First-principles data

## Nb2C [P-3m1], dilute Ca solute
DFT (PBEsol) results
ΔH_sol(Ca on Nb site): 2.84 eV
E_sol(Ca_Nb) at the solubility limit: 2.84 eV
relaxation volume of Ca on the Nb site: 5.5 Å3